Calculated properties

Q: What does r²SCAN+rVV10 give for a Cl atom (in Cl3Ti; bonded to Ti) of reacted TiCl4 (split into Cl3Ti (on Ge and Si) and Cl (on Si)) on p(2×2) asymmetric-dimer phase of clean Si0.5Ge0.5(100) (θ = 0.82 nm⁻²) (remark: one random arrangement of the alloy; other products may be lower)?
A: The d(Cl–Ti) is 2.20 Å and the height above the topmost non-hydrogen atom of the adsorbate-free surface is 3.4 Å.